Calculated properties

PBEsol run on Mn₂Fe₄Ga₂C (space group P4/mmm, #123), Pb substituting for Ga (PbGa), dopant: Pb, 12.5% finished: DOS within ~0.4 eV of E_F = 0.751 states/eV per atom, spin polarisation near the Fermi level = -36.51 %, net μ_spin per cell = 47.1 Bohr magnetons, highest spin moment of any atom = 2.307 Bohr magnetons
BEEF-vdW run on MgMn2Rh3 (space group P4/mmm) finished: total magnetic moment per atom = 1.32 μ_B/atom
LAK run on GaAlPSb (space group P-4m2, #115), S substituting for P (SP) (next to 4 Al), 1 of 8 replaced (remark: doubtful: it includes the strain energy of another functional's geometry) finished: ΔE_sub = 0.51 eV
HSE06 run on InBN2 (space group I-42d), (110) surface, 9.5 Å film finished: ionization potential (IP) = 5.53 eV
PBEsol+DMFT run on Ni₂B₂ClF₉ (space group P1, #1), well-separated dopants (remark: not the ground state) finished: largest local d moment surviving at long times in the paramagnet = 1.936 Bohr magnetons, largest instantaneous d-electron local moment = 1.952 Bohr magnetons
PET-OMat-S+D3(BJ) (machine-learned potential) run on Au₂CdSiSe₄ (space group Pmn2₁, #31) finished: ΔE_f = -0.22 eV per atom
PBEsol run on Mg₆Ir₂Ag(11-20) (space group P-3m1, #164), film thickness 6.8 Å finished: surface energy σ = 1.17 J/m2
PBEsol run on Ba2Y2Ge2O (space group I4/mmm) finished: second-order elastic constant C44 = 21.20 GPa, ν (Hill average) = 0.222, longitudinal wave velocity of the polycrystalline aggregate = 4.090 km/s, v_t (polycrystal) = 2.446 km/s, Θ_D (elastic) = 270.1 K
HSE06 run on Zr3Al2 (space group P42/mnm), (100) surface, 11.4 Å film finished: calculated band-gap energy = 0.00 eV; vs measured: bulk Zr3Al2 (P42/mnm): band gap = 0 eV (metallic, no gap)
r²SCAN+SOC run on Ca₂Au₂MgZn₃Ga₂ (space group C2, #5) finished: ΔE_f = -0.49 eV per atom
r2SCAN run on Ti4TaMo3C6 (space group P1) finished: V/N = 11.6 Å³/atom
HSE06+D3 run on CaMgP₂Se₆ (space group R3, #146), freestanding sheet, 1 monolayer finished: energy of cleavage = 0.18 J/m2
r2SCAN run on SnGeTe₃(010) (space group Ima2, #46), film thickness 12.6 Å (remark: doubtful) finished: workfunction = 4.60 eV
r2SCAN run on Ga₇AlP₈ (space group Cm, #8), B substituting for Ga (BGa) (site 2 of 7), dopant: B, 7.14% finished: calculated widest band gap in the vicinity of the Fermi level = 0.952 eV, calculated energy separation between the highest filled and lowest empty states = 0.952 eV
PBEsol run on HfCo4Ge6 (space group I-42m), (001) surface, 12.8 Å film finished: DOS within ~0.2 eV of E_F = 0.438 states/eV per atom
PET-MAD-S 1.6 (machine-learned potential) run on Sc4GeTe4 (space group C2/m), (110) surface, 7.6 Å film finished: surface energy σ = 0.98 J/m2